Calculated properties

Task: estimate the HSE06 on r2SCAN+rVV10 geometries result for magnesium- and titanium-codoped wurtzite AlN, with 16.7% and 16.7% of cation sites occupied, respectively (no applied stress, one quasirandom Al32Mg8Ti8N48 supercell, single-domain homogeneous reversal by way of the h-BN-type structure) (remark: not checked against measurements).
Answer: polarization switching barrier 94.1 meV per formula unit

Q: What does LDA give for Al-doped polar orthorhombic ZrO2 (Pca2₁) with Al on 6.25% of cation sites and charge-compensating vacancies on 1.56% of O sites ((111) film under -1% biaxial strain, one quasirandom Zr30Al2O63 supercell, lowest of the unconstrained polarization-reversal paths found, 32 f.u. reversed) (remark: not checked against measurements; the polar phase is strongly distorted)?
A: The polarization switching barrier is 19.3 meV per formula unit.

Task: estimate the LDA result for polar orthorhombic (Pca21) Hf0.5Zr0.5O2 with La on 6.25% of the cation sites and compensating vacancies on 1.56% of the O sites ((111) film at +3% biaxial strain, one quasi-random Hf15Zr15La2O63 cell, lowest unconstrained path found for polarization reversal in 32 formula units) (remark: not checked against measurements).
Answer: polarization switching barrier 25.6 meV per formula unit

Task: estimate the HSE06 on r2SCAN+rVV10 geometries result for Mn-doped polar orthorhombic Hf0.5Zr0.5O2 (Pca2₁) with Mn on 6.25% of cation sites and charge-compensating vacancies on 3.12% of O sites (stress-free, single Hf15Zr15Mn2O62 special quasirandom structure, collective polarization reversal through the nonpolar tetragonal intermediate) (remark: not checked against measurements).
Answer: polarization switching barrier 40.3 meV per formula unit